First-principles data

hexagonal HfMo₂N₃ (#187), -2.4% isotropic strain within the (0001) plane by PET-MAD-S 1.6 (machine-learned potential) → E_strained − E_unstrained 18.54 meV per atom, ⟨σ∥⟩ (tension positive) -12.25 GPa